Ti3Pt4Sb4 (#121) by DFT (r2SCAN) => ε(0) 21.5
Ca2Zr7O16 (R-3) by DFT (r2SCAN) => average linear thermal expansion coefficient at 100 K 3.6 ppm/K, average linear thermal expansion coefficient at 200 K 6.7 ppm/K, average linear thermal expansion coefficient at room temperature 8.1 ppm/K, average linear thermal expansion coefficient at 400 K 8.8 ppm/K, average linear thermal expansion coefficient at 500 K 9.2 ppm/K, average linear thermal expansion coefficient at 700 K 9.6 ppm/K